First-principles data

We ran DFT (PBEsol) on Co at the Ir(111)/bcc Ta(110) coincidence interface (interfacial solute density of one atom per 0.77 nm², 6:5 surface cells in coincidence at 19.5°, tantalum layer strained by 0.8% and -1.3%) (remark: the same calculation in r2SCAN missed its lab check; an idealized interface, with no sites tried inside the Ta; the conductor would break within itself first) and found that its Rice-Wang change in work of separation per solute atom, solute on the Ir fracture surface (negative if embrittling) is -0.10 eV.